| Formula | Space group | Theory | RI at 589 nm (along b) | Refractive index along a* (λ = 589 nm) | Index of refraction along c at a wavelength of 589 nm |
|---|---|---|---|---|---|
| Sr2GeSe2S2 | P2_1/m | r²SCAN+rVV10 shifted to the HSE06 gap | 2.37 | 2.40 | 2.51 |